Within optB88-vdW//rev-vdW-DF2, the MoI2(a) + H(a) → MoI(a) + HI(a) reaction on the Si-terminated (10-11) slab of hexagonal MoSi2 (remark: the same calculation in rev-vdW-DF2 missed its lab check; the saddle is only one stage's, and another may be higher; DFT didn't follow the whole path) is found to have an activation energy relative to the separately adsorbed reactants of 1.48 eV. CH3C(O)O* + O* → CH2C(O)O* + OH* on Mo(321) was studied in RPBE//rev-vdW-DF2, where its activation energy relative to the separately adsorbed reactants equals 1.78 eV. Within optB88-vdW//rev-vdW-DF2, Rh(CH2CHCH2)3* + O* → Rh(CH2CHCH2)2* + CH2CHCH2O* on Rh(111) (remark: the same calculation in rev-vdW-DF2 missed its lab check; a lower path, on which other bonds change too, may exist; only an estimate, as no saddle converged) is found to have an activation energy relative to the separately adsorbed reactants of 0.19 eV. Within RPBE//rev-vdW-DF2, the reaction NH3* + O* → NH2* + OH* on Ru(10-15) precovered with 8.9 O per nm² (1.35 nm² cell) (remark: the layer rearranges into a higher form than its reference, and a lower one may exist; the search may have missed a lower arrangement of the layer) is found to have an activation energy relative to the separately adsorbed reactants of 1.10 eV, a reverse barrier height, E_b,rev, from products at infinite separation on the surface of 1.58 eV and an E_TS(covered) − E_TS(clean), both relative to the gas phase of 1.65 eV. Within optB88-vdW//rev-vdW-DF2, the reaction Ni(tmeda)Cl* + Al(CH3)3Cl* → Ni(tmeda)(CH3)Cl* + Al(CH3)2Cl* on Al/Ni-terminated NiAl(110) (tmeda: tetramethylethylenediamine) (remark: the same calculation in rev-vdW-DF2 missed its lab check; the barrier may be far too high, as the path may not begin at the reactant's lowest pose; only an estimate, as no saddle converged; further bonds break past the saddle) is found to have an activation energy relative to the separately adsorbed reactants of 2.66 eV. the reaction HCOOH* + F* → HCOO* + HF* on W(110) was studied in rev-vdW-DF2 (remark: this method missed its lab check; the top lies below the separated reactants or products), where its activation energy relative to the separately adsorbed reactants equals 0.32 eV. the reaction Al(CH3)* + H* → Al* + CH4* on Al-terminated θ-CuAl2(001) was studied in rev-vdW-DF2 (remark: this method missed its lab check; a lower minimum lies just before the saddle), where its activation energy relative to the separately adsorbed reactants equals 1.43 eV. NH3(a) + Cl(a) → NH2(a) + HCl(a) on NiSi2(111) (Si-terminated) was studied in RPBE//rev-vdW-DF2 (remark: a lower minimum lies just before the saddle; the top lies below the separated reactants or products), where its activation energy relative to the separately adsorbed reactants equals 0.96 eV.